Simulation summary

formula	case	method	remark	result
ZnO (P63mc) with Ta on 1.39% of the Zn sites (5.9×10²⁰ cm⁻³)	periodic array of neutral dopants, at the undoped r2SCAN lattice, site symmetry 3m, no spin-orbit coupling	TASK on r2SCAN geometries	not checked against measurements; another form is close in energy, and other methods may prefer it	band velocity relative to the undoped band's (corrected for the array's band folding, at the Fermi surface) 0.90; spectral weight kept by the unfolded band (at the Fermi surface) 80 %; share of the band on Ta (at the Fermi surface) 0.9 %; share of the band on the replaced atom before doping (at the Fermi surface) 0.7 %
c-BN:Sn (F-43m) with Sn_B on 1.56% of B sites, 1.3×10²¹ cm⁻³	without spin-orbit coupling, periodic arrangement of neutral dopant atoms, undoped bulk r2SCAN cell dimensions	r²SCAN	not checked against measurements	band velocity relative to the undoped band's (corrected for the array's band folding, at the Fermi surface) 0.95; spectral weight kept by the unfolded band (at the Fermi surface) 95 %; share of the band on Sn (at the Fermi surface) 7.5 %; share of the band on the replaced atom before doping (at the Fermi surface) 0.9 %
AlSb:Zn (F-43m, N_Zn = 5.4×10²⁰ cm⁻³, 3.12% of Al sites)	periodic doping, neutral charge state, lattice vectors held at pristine r2SCAN+rVV10 values, SOC off	HSE06 on r2SCAN geometries	not checked against measurements	band velocity relative to the undoped band's (corrected for the array's band folding, at the Fermi surface) 1.01; spectral weight kept by the unfolded band (at the Fermi surface) 93 %; share of the band on Zn (at the Fermi surface) 1.7 %; share of the band on the replaced atom before doping (at the Fermi surface) 0.4 %
hexagonal 2H-MoSe2 (P63/mmc) with Se sites 2.08% occupied by Sb (6.7×10²⁰ dopants/cm³)	layered bulk, neutral dopants in a periodic supercell, undoped r2SCAN+rVV10 lattice parameters, without SOC	r2SCAN on r2SCAN+rVV10 geometries	not checked against measurements; the mass is rough, as the band is strongly mixed	band velocity relative to the undoped band's (corrected for the array's band folding, at the Fermi surface) 0.89
GaP:Se (F-43m, N_Se = 7.7×10²⁰ cm⁻³, 3.12% of P sites)	without spin-orbit coupling, periodic arrangement of neutral dopant atoms, undoped bulk r2SCAN cell dimensions	TASK on r2SCAN geometries	not checked against measurements	band velocity relative to the undoped band's (corrected for the array's band folding, at the Fermi surface) 1; spectral weight kept by the unfolded band (at the Fermi surface) 87 %; share of the band on Se (at the Fermi surface) 2.7 %; share of the band on the replaced atom before doping (at the Fermi surface) 1.2 %
cubic SiC (3C, F-43m) doped with 7.6×10²⁰ cm⁻³ Pb (1.56% of the C sites)	without spin-orbit coupling, periodic arrangement of neutral dopant atoms, undoped bulk r2SCAN cell dimensions	TASK on r2SCAN geometries	not checked against measurements	band velocity relative to the undoped band's (corrected for the array's band folding, conduction band, at the level that one electron per dopant would reach) 1.01; spectral weight kept by the unfolded band (conduction band, at the level that one electron per dopant would reach) 85 %; share of the band on Pb (conduction band, at the level that one electron per dopant would reach) 3.4 %; share of the band on the replaced atom before doping (conduction band, at the level that one electron per dopant would reach) 0.4 %
InAs (F-43m) with Tl on 1.56% of the In sites (2.8×10²⁰ cm⁻³)	periodic array of neutral dopants, at the undoped r2SCAN+rVV10 lattice, no spin-orbit coupling	r²SCAN	not checked against measurements	band velocity relative to the undoped band's (corrected for the array's band folding, conduction band, at the level that one electron per dopant would reach) 0.99; spectral weight kept by the unfolded band (conduction band, at the level that one electron per dopant would reach) 98 %; share of the band on Tl (conduction band, at the level that one electron per dopant would reach) 3.9 %; share of the band on the replaced atom before doping (conduction band, at the level that one electron per dopant would reach) 1.0 %
GaSb:In (F-43m, N_In = 5.5×10²⁰ cm⁻³, 3.12% of Ga sites)	periodic doping, neutral charge state, lattice vectors held at pristine r2SCAN+rVV10 values, SOC off	LAK on r2SCAN geometries	not checked against measurements	band velocity relative to the undoped band's (corrected for the array's band folding, conduction band, at the level that one electron per dopant would reach) 1; spectral weight kept by the unfolded band (conduction band, at the level that one electron per dopant would reach) 98 %; share of the band on In (conduction band, at the level that one electron per dopant would reach) 0.8 %; share of the band on the replaced atom before doping (conduction band, at the level that one electron per dopant would reach) 1.5 %